At the r²SCAN+rVV10 level, C16H11N3O2 (P-1) shows a volume per atom of 9.6 Å3/atom.

At the DFT-r2SCAN level, YAgF4 (I4_1/amd) shows an electron eff. mass (ab plane) of 0.55 mₑ and a conduction-band effective mass along c of 0.64 mₑ.

According to DFT-r2SCAN, AgCrS2 (R-3m) has a C11 of 111 GPa, a C12 of 34.5 GPa, a C13 of 51.4 GPa, a C33 of 258 GPa, a C44 of 5.0 GPa and a C14 of 1.8 GPa.

According to DFT-r2SCAN, VFe5Si4 (P4/mmm) has a plasma frequency of 3.02 eV, a √⟨v_F²⟩ of 3.37 ×10⁵ m/s, a ρ0 × λ of 20.6 ×10⁻¹⁶ Ω m², a minimum plasma frequency of 1.89 eV, a maximum Drude plasma frequency of 3.45 eV and a ρ0λ along the best axis of 16.0 ×10⁻¹⁶ Ω m².

At the r²SCAN+rVV10 level, Tl3At2Br (Immm) shows a volume per atom of 41.2 Å3/atom.

According to r²SCAN+rVV10, Hg2CdTeSe2 (Cmc2_1) has a partial DOS of Hg 5d states at EF per eV and Hg atom of 0.00, a partial DOS of Cd 4d states at EF per eV and Cd atom of 0.00, a partial DOS of Te 5s states at EF per eV and Te atom of 0.00, a partial DOS of Te 5p states at EF per eV and Te atom of 0.003 and a partial DOS of Se 4p states at EF per eV and Se atom of 0.003.

According to DFT-r2SCAN, NaLiCuBr3 (P2_1/m) has an energy above hull (E_hull) of 39 meV/atom, a cohesion energy of 3.03 eV per atom and a calculated density of 3.88 g/cm^3.

At the r²SCAN shifted to the HSE06 gap level, LiMgPaS4 (Imma) shows a threshold energy for direct absorption of 1 per micrometer of 3.09 eV, a theoretical onset–gap separation (E_onset − E_gap) of 0.16 eV, a threshold energy for direct absorption of 10 per micrometer of 3.28 eV, an α at 589 nm (direct transitions only) of 0.00 per μm and a η_max of an ideal 0.5 μm thick solar cell (direct transitions only) of 3.5 %.

At the r²SCAN+U shifted to the HSE06 gap level, Ni2InGeO6 (P1) shows a refractive index at 589 nm nearly normal to the ac plane of 2.31, a refractive index at 589 nm at 15° to the c axis of 3.12 and a refractive index at 589 nm in a direction 16° from the a axis of 3.53.

According to DFT-r2SCAN, PrNiGa2 (Cmmm) has a CIELAB lightness L* of 73, a redness (a*) of -1, a CIE 1976 b* coordinate of 7 and a metric chroma C*ab of 7.

According to DFT-r2SCAN, La2Ag3ZnAl4 (P-4m2) has an absolute value of eQV_zz/h at the zinc nucleus of 10.2 MHz and a highest pure quadrupole resonance frequency of zinc of 3.07 MHz.

According to r²SCAN with spin–orbit coupling, Hg3In2S6 (R3) has an energy separation of the spin-split valence bands of 5 meV, a k-linear spin-splitting coefficient of the valence band of 0.21 eV Å and a spin-splitting energy ΔE (CB) of 0.00 meV.

At the DFT-r2SCAN level, Hf2ZrPd4As4 (Pm) shows a partial DOS of Hf 5d states at EF per eV and Hf atom of 0.13, a partial DOS of Zr 4d states at EF per eV and Zr atom of 0.20, a partial DOS of Pd 4d states at EF per eV and Pd atom of 0.057, a partial DOS of As 4s states at EF per eV and As atom of 0.004 and a partial DOS of As 4p states at EF per eV and As atom of 0.058.

At the r²SCAN+rVV10 level, Na(H2)(SH) (Pmc2_1) shows a volume per atom of 18.8 Å3/atom.

According to DFT-r2SCAN, Au3PoO6 (C2/m) has a volume per atom of 14.9 Å3/atom.

At the r²SCAN+U level, CaMg30NiO32 (P4/mmm) shows a mean Ca Bader volume of 9.8 Å³, a mean Mg Bader volume of 4.5 Å³, a mean Ni Bader volume of 8.7 Å³ and a mean O Bader volume of 14.1 Å³.

According to DFT-HSE06, RbAgCrTe3 (P2_1/m) has a theoretical energy gap of 0.00 eV.

At the DFT-r2SCAN level, MnScInS4 (Imma) shows a total magnetic moment per atom of 0.00 μB per atom.

At the DFT-r2SCAN level, ordered HfPdAgIn0.5Al0.5 (P-4m2) shows a ρλ along the worst axis of 20.4 ×10⁻¹⁶ Ω m².

At the r²SCAN+rVV10 level, C14H10Li2O6 (P2_1/c) shows a ⟨q_Bader⟩(Li) of 0.90 e, a ⟨q_Bader⟩(H) of 0.29 e, a ⟨q_Bader⟩(C) of 0.21 e and a ⟨q_Bader⟩(O) of -1.29 e.

According to DFT-r2SCAN, CaCo2Zn (R3m) has a mean Ca Bader volume of 15.0 Å³, a mean Co Bader volume of 18.9 Å³ and a mean Zn Bader volume of 19.1 Å³.

At the r²SCAN+rVV10 level, Y8PTe3Se3 (R-3m) shows a plasma frequency of 2.36 eV, a √⟨v_F²⟩ of 4.21 ×10⁵ m/s, a ρ0 × λ of 40.5 ×10⁻¹⁶ Ω m², a minimum plasma frequency of 1.67 eV, a maximum Drude plasma frequency of 2.63 eV and a ρ0λ along the best axis of 32.5 ×10⁻¹⁶ Ω m².

According to r²SCAN+rVV10, LiEuGdTe3 (C2/m) has a formation energy per atom of -1.63 eV per atom.

According to DFT-r2SCAN, ScMn6Ge6 (P6/mmm) has an unscreened Drude ħω_p of 2.08 eV, a lowest principal unscreened plasma frequency of 1.41 eV, a lowest plasmon excitation energy of 19.19 eV, a solar absorptance of an opaque sample of 46 %, a visible light transmittance of a 10 nm film of 25 % and a spectral width of the indefinite-permittivity range of 0.00 eV.